Simulation summary

DFT (r2SCAN) gives europium(II) metaborate (P21/c, No. 14) a shear modulus of 71 GPa and a Young's modulus of 179 GPa.
r2SCAN+rVV10 predicts that Sr4AcAsSe4 (I4/m, No. 87) has a shear modulus of 32 GPa and a Young's modulus of 79 GPa.
r2SCAN+rVV10 predicts that Be3SiO (C2/c, No. 15) has a shear modulus of 64 GPa and a Young's modulus of 157 GPa.
r2SCAN+rVV10 gives BaCuSi (P213, No. 198) a shear modulus of 26 GPa and a Young's modulus of 69 GPa.
DFT (r2SCAN) predicts that Sr13La2Cu2Pd2Ti6O35 (Cm) has a shear modulus of 85 GPa and a Young's modulus of 214 GPa.
r2SCAN+U predicts that copper(III) fluoride (Fd-3m, No. 227) has a shear modulus of 41 GPa and a Young's modulus of 102 GPa.
DFT (r2SCAN) gives V3Mn4Co (Im-3m, No. 229) a shear modulus of 76 GPa and a Young's modulus of 190 GPa.
r2SCAN+rVV10 gives CsSc3Zr4N8 (P2/m, No. 10) a shear modulus of 117 GPa and a Young's modulus of 289 GPa.
DFT (r2SCAN) gives CaFe2Al3 (P6/mmm, No. 191) a shear modulus of 64 GPa and a Young's modulus of 154 GPa.
DFT (r2SCAN) gives Zn8Ge3SiO16 (P-4, No. 81) a shear modulus of 41 GPa and a Young's modulus of 112 GPa.
DFT (r2SCAN) gives Sc4Cu3Ag (Im-3m, No. 229) a shear modulus of 41 GPa and a Young's modulus of 108 GPa.
r2SCAN+rVV10 gives Mg3WN4 (Pm, No. 6) a shear modulus of 65 GPa and a Young's modulus of 169 GPa.
DFT (r2SCAN) gives η-Hf3N2 a shear modulus of 152 GPa and a Young's modulus of 371 GPa.
DFT (r2SCAN) predicts that BaHgSe2 (Pnma, No. 62) has a shear modulus of 14 GPa and a Young's modulus of 37 GPa.
DFT (r2SCAN) predicts that Pt6SnBi (P4mm) has a shear modulus of 40 GPa and a Young's modulus of 111 GPa.
DFT (r2SCAN) predicts that Pb2Si2O7 (C2) has a shear modulus of 49 GPa and a Young's modulus of 127 GPa.
r2SCAN+rVV10 predicts that Ag2Te (Fd-3m) has a shear modulus of 4 GPa and a Young's modulus of 12 GPa.
DFT (r2SCAN) predicts that Hf2W2AlC3 (P63/mmc) has a shear modulus of 154 GPa and a Young's modulus of 381 GPa.
r2SCAN+rVV10 gives CdInSbTe (Pmn21, No. 31) a shear modulus of 17 GPa and a Young's modulus of 46 GPa.
DFT (r2SCAN) gives Cu2ZnSiSeS3 (Cm) a shear modulus of 36 GPa and a Young's modulus of 96 GPa.
DFT (r2SCAN) gives La3GdW6O23F (P1) a shear modulus of 26 GPa and a Young's modulus of 67 GPa.
DFT-PBEsol gives NaScZr2N4 (R-3m, No. 166) a shear modulus of 97 GPa and a Young's modulus of 239 GPa.
DFT (r2SCAN) predicts that Li4ScHf2N5 (P21/m) has a shear modulus of 133 GPa and a Young's modulus of 309 GPa.
r2SCAN+D4 gives GaSeI (R3m, No. 160) a shear modulus of 14 GPa and a Young's modulus of 36 GPa.
r2SCAN+rVV10 gives SrBeI4 (P21/c, No. 14) a shear modulus of 8 GPa and a Young's modulus of 22 GPa.
r2SCAN+U+rVV10 gives Ni(HNO3)(NO3)2 (P1) a shear modulus of 14 GPa and a Young's modulus of 36 GPa.
r2SCAN+rVV10 predicts that Zr6AuSn2 (P-62m, No. 189) has a shear modulus of 56 GPa and a Young's modulus of 146 GPa.
r2SCAN+rVV10 gives NdAgCl4 (P4/nbm, No. 125) a shear modulus of 9 GPa and a Young's modulus of 26 GPa.
DFT (r2SCAN) gives Ba3InAs3 (Pnma, No. 62) a shear modulus of 19 GPa and a Young's modulus of 48 GPa.
DFT (r2SCAN) predicts that Ti2TaNb2O7(PO4)3 (P1, No. 1) has a shear modulus of 80 GPa and a Young's modulus of 196 GPa.
DFT (r2SCAN) predicts that ZnAl3GeN5 (C2221, No. 20) has a shear modulus of 120 GPa and a Young's modulus of 301 GPa.
DFT (r2SCAN) predicts that FeRuGa6 (Cmmm, No. 65) has a shear modulus of 72 GPa and a Young's modulus of 181 GPa.